Task: estimate the PBE+D3(BJ) result for a sheet of Ga4Te2SeS (Cm) (2 layers) (remark: doubtful).
Answer: electron affinity 4.13 eV

Task: estimate the AM05 result for In replacing Sn (site 2 of 4) in Sn2Ge2C (Cm) (25% In-doped).
Answer: density of states within about 0.4 eV of the Fermi level 0.138 states/eV per atom

Q: What does DFT-PBE give for a (11-20) slab of NiAs-type nickel bismuthide (film 8.2 angstroms in thickness)?
A: The surface energy is 0.89 J/m2.

Q: What does PBE+D3(BJ) give for Se replacing S (next to 3 Ti) in SnTiS4 (P-3m1) (substitution level 1/16)?
A: The lattice constant a is 3.540 Å, the lattice constant c is 11.39 Å, the mean distance from the doped site to its 3 nearest neighbours is 2.585 Å and the change in volume per atom is 0.901 %.

Task: estimate the DFT (LDA) result for Au2RbCs (P4/mmm).
Answer: volume 31.7 Å³/atom

Q: What does DFT-PBE give for neutral interstitial Cu in Al2Ga2GeO8 (C2/m) (periodic cell with 26 atoms)?
A: The largest shift of a host atom is 0.155 Å.

Q: What does DFT-PBE give for CuAu-type GaInP2?
A: The density is 4.348 g/cm³, the mean distance to the nearest neighbour is 2.449 Å, the mean distance from In to its 4 nearest neighbours is 2.553 Å and the mean distance from Ga to its 4 nearest neighbours is 2.414 Å.

Q: What does DFT (LDA) give for YSc2N3 (Immm)?
A: The volume is 11.9 Å³/atom.